Calculated properties

Formula  Symmetry  System  Method  Result
cubic BaS  Pm-3m  external pressure of 6 GPa  HSE06  CBM effective mass 0.34 m_e
Sn2As2Te5  P-3m1  -1% biaxial strain in the (0001) plane  r2SCAN+rVV10  unit-cell parameter a 4.191 Å; lattice parameter c 17.46 Å; calculated density 6.411 g cm⁻³; ⟨dNN⟩ 2.970 Å; shortest As–X distance (X in the first shell) 2.840 Å; distance from As to its farthest first-shell neighbor 3.034 Å
tetragonal LuNb2Al4  I4/mmm  (001) plane strained biaxially by +3%  r2SCAN+SOC  mean atomic volume 19 A^3/atom
monoclinic Lu2TaNbO8  P2  in the unit cell of Gd2TaNbO8  PBEsol  ⟨dNN⟩ 1.986 Å; average of the 8 shortest interatomic distances from the Lu site 2.378 Å
tetragonal Sr5CaCd4  P4/mmm  (001) plane strained biaxially by +1%  LDA  calculated E_gap 0.0 eV
Mg3HgZnTe5  R3m  -  PBEsol  ΔEf -0.6 eV per atom
trigonal Cu5Co7  P3m1  -  BLYP  calculated E_gap 0.0 eV
β-Pu2O3  -  +3.6% strain along [11-20], no Poisson relaxation  PBEsol  net spin moment 2.0 μ_B/atom